{"formula": "P4SiSr2", "sg": "I-42d, no. 122", "xc": "r²SCAN+rVV10", "average electron effective mass [mₑ]": 0.89}
{"formula": "Cs2MoBr6", "sg": "I4/mmm", "xc": "r²SCAN+rVV10", "largest atom-resolved magnetic moment [μ_B]": 1.47, "J_s [T]": 0.00, "energetic preference for ferromagnetism over the lowest-lying alternative ordering [meV per magnetic atom]": -7}